According to r²SCAN, Sn at the Σ19 symmetric tilt grain boundary of bcc Mo with boundary plane (116) and tilt axis [1-10] (one solute atom per 0.61 nm²) (remark: not checked against measurements) has a free-surface segregation energy, ΔE_seg^FS, relative to substitutional solute in bulk Mo, for the lowest-energy site on either fracture surface (negative = segregation favored) of -2.86 eV.
At the rev-vdW-DF2 level, CH2 adsorbed on Si-terminated IrSi(011) (axes b < a < c) shows a net atoms-in-molecules (AIM) charge of the adsorbate of -0.79 e, a change in work function due to adsorption of one adsorbate per 1.57 nm² of -0.06 eV and a highest unscaled harmonic adsorbate frequency ω_max of 3079 cm^-1.
According to HSE06-D3(BJ)//r2SCAN+rVV10, the etch step (*Si)2(*SiCl)Si• + CH2F2(g) → (*Si)2(*SiCl)SiF + CH2F(g) (the dangling bond taking F from CH2F2) on silicon (100) surface in the 2×1 reconstruction with one chlorine atom at each end of every dimer (1.18 nm² cell) (remark: not checked against measurements) has a binding energy of the reactant to the surface (negative if bound) of -0.19 eV, a ΣE(isolated products) − ΣE(isolated reactants) of -0.41 eV, a ΔE (separated reactants → adsorbed products) of -0.54 eV and a desorption energy E_des of the volatile product of 0.13 eV.
At the ωB97M-V//ωB97X-D3(BJ) level, the gas-phase dissociative ionization e⁻ + 1,2,4,5-C6H2F4 → C6HF4 (SMILES Fc1[c]c(F)c(F)cc1F) + H⁺ + 2 e⁻ (parent molecule: 1,2,4,5-tetrafluorobenzene) shows a thermochemical onset at 0 K of 18.53 eV.
According to r²SCAN, the CTB on (112) in V (No. 229) (after sliding sideways from the ideal structure, under 3% tensile strain along the plane's normal, counting the work against that constant stress) (remark: rough) has an excess volume per unit fault area, ΔV/A of 0.02 Å.
At the HSE06 level, Ge on Al's site in ScAl7N8 (Cm) (an ordered alloy, on the 2a site with 4 N neighbours at a mean 1.91 Å) (remark: a charge may not be stable; a further charge may be stable; this method missed its lab check) shows a q_min (lowest stable charge state) of -3 e.
According to r2SCAN+rVV10, the etch step (*O)2Si(OH)2 + HCl(g) + H2O(g) → (*O)2SiCl(OH) + H2O(g) + H2O(g) (HCl replacing OH, with H2O as the proton's relay) on α-quartz SiO2(0001) with 9.7 geminal OH groups per nm² (1.44 nm² cell) has a length of the newly formed Si-Cl bond in the product of 2.05 Å.
According to RPBE//rev-vdW-DF2, Si3H8* on tetragonal MoSi2(110) (Mo/Si termination) (remark: the same calculation in rev-vdW-DF2 missed its lab check on binding energies; an adsorbate has partly split) has a harmonic ΔG_ads at 200 °C, 10 Pa of -0.39 eV, a harmonic ΔG_ads at 300 °C, 10 Pa of -0.08 eV and a harmonic ΔG_ads at 400 °C, 10 Pa of 0.22 eV.